DFT results

* CuIn₂PSe₂ (space group I4̄m2): SevenNet-0 (machine-learned potential) lowest zone-center optical phonon frequency (negative if imaginary) 48.50 cm-1
* HgIr₂Mo (space group P4/mmm): PET-MAD-S 1.6 (machine-learned potential) elastic stiffness c44 79.40 GPa, Voigt-Reuss-Hill Poisson ratio ν_VRH 0.316, polycrystalline longitudinal elastic wave velocity vl 4.379 km s⁻¹, transverse sound velocity vt of the polycrystalline aggregate 2.269 km s⁻¹, Debye temperature from elastic constants 301.2 K
* SbTe₂ (space group C2/m), lattice parameters set to AsTe₂ values: PBEsol density of states within about 0.2 eV of the Fermi energy 0.396 states/eV per atom
* AlHf2NbO8 (space group I-4m2), -2.4% biaxial strain in the (001) plane: DD-RSH-CAM onset of the high-absorption region (α ≥ 10/μm) 6.615 eV, reflectance at 589 nm 10.42 %, refractive index at 589 nm 1.953, imaginary part of the refractive index at 589 nm 0.000, refractive index at 193 nm 2.406, imaginary part of the refractive index at 193 nm 0.102
* Ge₃S₃Sc₂Te₃ (space group R3m): r²SCAN+SOC density of states within about 0.4 eV of the Fermi energy 0.245 states/eV per atom
* Al₉N₂Tl₃ (space group P3̄m1): r²SCAN+D3(BJ) density of states within about 0.4 eV of the Fermi energy 0.326 states/eV per atom
* AgCoCu₄Sn₂ (space group Pmm2), +2% equibiaxial strain in (010), other strain components zero: optPBE-vdW avg. in-plane stress (+ = tension) 3.971 GPa
* Ni5In2Sn (space group I4/mmm): r2SCAN unit-cell parameter a 6.196 angstrom, unit-cell edge length c 5.823 angstrom, density ρ 9.536 g cm⁻³, mean nearest-neighbour distance 2.630 angstrom
* HfMo₂S₈Sn (space group P2/m), under 4 GPa: r²SCAN-L calculated band gap 0.0 eV
* Al₃InSe₄ (space group P6₃mc): SCAN calculated minimum direct band gap 2.027 eV
* Co₈MoNb₂W (space group P3m1): HSE12 calculated band gap 0.0 eV
* Al₇As₆N (space group R3m): r2SCAN formation energy from the elements -0.6 eV/atom